Computed values

bare Cu(100) surface, ordered monolayer of the alkyne C12H5F17 (R-C≡CH → RCC* + ½ H2, R = 1H,1H,2H,2H-perfluorodecyl) by rev-vdW-DF2 (remark: not checked against measurements; a small difference, which magnifies errors) => reaction energy per added molecule (on going from 2.25 to 2.63 per nm², negative if favourable) -2.3 eV, reaction energy per added molecule (on going from 2.63 to 3.16 per nm², negative if favourable) -1.5 eV
bare tetragonal SrTiO3(001), TiO2-ended, ordered monolayer of the alcohol C8H18O (R-OH → RO* + H*, R = octyl, H* on a surface anion) by rev-vdW-DF2 (remark: not checked against measurements; a small difference, which magnifies errors) => reaction energy per added molecule (on going from 3.30 to 4.95 per nm², negative if favourable) -1.6 eV